Calculated properties

Mg2GeSiN4 [Pc]
functional: PBE
remark: doubtful: it includes the strain energy of another functional's geometry
formation energy: -0.95 eV/atom

AlRe3 [Fm-3m]
functional: LDA
density of states within about 0.4 eV of the Fermi level: 0.700 states/eV per atom

Ru3Sb [Pm-3m], neutral Ru on the Sb site (Ru_Sb), 32-atom cell
functional: r2SCAN
mean outward shift of the defect site's first shell of neighbours: -0.095 Å
largest shift of a host atom: 0.095 Å

MgY2C2 (11-20) surface [P-6m2], 5.6 Å film
functional: PBEsol
mean distance to the nearest neighbour: 2.232 Å
distance between the film's outermost nuclei: 3.710 Å
shortest distance between two atoms: 2.057 Å

rhombohedral tricalcium silicate [R3m]
functional: PBE+D3(BJ)
remark: doubtful: it includes the strain energy of another functional's geometry
formation energy: -3.13 eV/atom
experiment: formation enthalpy = -2929 kJ/mol (hatrurite, 298 K)

Li3Ag [Fm-3m], neutral Li vacancy (V_Li) (next to 8 Li), 32-atom cell
functional: optB88-vdW
density of states within about 0.4 eV of the Fermi level: 0.349 states/eV per atom

FeCoO2 [P4/mmm]
functional: revPBE
remark: not the ground state; doubtful: it includes the strain energy of another functional's geometry
formation energy: -0.70 eV/atom

Si2GeO6 [C222]
functional: MACE-MPA-0 (machine-learned potential)
remark: doubtful: the cell and its end members may not have kept one structure
energy of mixing from SiO2 and GeO2 in the P6222 structure: 4.013 meV/atom